SevenNet-0 (machine-learned potential) predicts that SrNb2Se6 (C2/m) (remark: without LO-TO splitting) has a highest-frequency Γ mode without LO–TO splitting of 277 cm⁻¹.

SOGGA predicts that LiAuSi$_2$ (P$\bar{6}$m2, no. 187) (remark: without LO-TO splitting) has a highest-frequency Γ mode without LO–TO splitting of 668 cm⁻¹.

PET-MAD-S 1.6+D3(BJ) (machine-learned potential) gives Ba$_5$V$_4$O$_{15}$ (P$\bar{3}$m1, no. 164) (constrained to the Ba$_5$Nb$_4$O$_{15}$ lattice) (remark: without LO-TO splitting) a highest-frequency Γ mode without LO–TO splitting of 868 cm⁻¹.

PET-OMat-S (machine-learned potential) predicts that CsRbLiInH$_6$ (P3m1, no. 156) (remark: without LO-TO splitting) has a highest-frequency Γ mode without LO–TO splitting of 1294 cm⁻¹.

PBEsol gives ditantalum silicide (Ta$_2$Si) (P$\bar{3}$m1, no. 164) (remark: without LO-TO splitting) a highest-frequency Γ mode without LO–TO splitting of 423 cm⁻¹.

PBEsol gives Lu$_2$YBiO$_6$ (R3, no. 146) (remark: without LO-TO splitting) a highest-frequency Γ mode without LO–TO splitting of 602 cm⁻¹.

HSE06 predicts that Al$_2$GaB$_2$P$_5$ (Cm, no. 8) (uniaxial [010] strain of +4.5%, laterally clamped) (remark: without LO-TO splitting) has a highest-frequency Γ mode without LO–TO splitting of 701 cm⁻¹.

HSE06+D3(BJ) gives HfNI (P4/nmm) (remark: without LO-TO splitting) a highest-frequency Γ mode without LO–TO splitting of 723 cm⁻¹.